Simulation summary

wurtzite ZnS with Ca on 8.33% of the cation sites (stress-free, one quasi-random Zn44Ca4S48 cell) was studied in r2SCAN meta-GGA (remark: not checked against measurements), where its longitudinal wave velocity along the c axis at constant electric displacement equals 5.47 km s⁻¹.
Within r2SCAN meta-GGA, wurtzite GaN with Li on 16.7% of the cation sites and Ta on 16.7% of the cation sites (stress-free, one quasi-random Ga32Li8Ta8N48 cell) (remark: not checked against measurements) is found to have a longitudinal wave velocity along the c axis at constant electric displacement of 5.44 km s⁻¹.
Ca-doped wurtzite ZnO with Ca on 25% of cation sites ((0001) film, +3% biaxial strain, one Zn36Ca12O48 SQS) was studied in DFT-LDA (remark: not checked against measurements), where its longitudinal wave velocity along the c axis at constant electric displacement equals 5.78 km s⁻¹.
cation-deficient wurtzite ZnO with 6.25% of cation sites vacant to compensate Sc on 12.5% of cation sites (σ = 0, single SQS configuration, Zn39Sc6O48) was studied in DFT (PBEsol) (remark: not checked against measurements), where its longitudinal wave velocity along the c axis at constant electric displacement equals 5.67 km s⁻¹.
Within HSE06 hybrid DFT, wurtzite ZnO with Na on 8.33% of the cation sites and compensating vacancies on 4.17% of the O sites (stress-free, one quasi-random Zn44Na4O46 cell) (remark: not checked against measurements) is found to have a longitudinal wave velocity along the c axis at constant electric displacement of 6.06 km s⁻¹.
wurtzite AlN with Sr on 25% of the cation sites and Sn on 25% of the cation sites (stress-free, one quasi-random Al24Sr12Sn12N48 cell) was studied in r2SCAN meta-GGA (remark: the gap is narrow, which makes responses unsure), where its longitudinal wave velocity along the c axis at constant electric displacement equals 6.80 km s⁻¹.
wurtzite ZnO with Ce on 4.17% of the cation sites and compensating vacancies on 4.17% of the cation sites (stress-free, one quasi-random Zn44Ce2O48 cell) was studied in DFT-LDA (remark: not checked against measurements), where its longitudinal wave velocity along the c axis at constant electric displacement equals 6.31 km s⁻¹.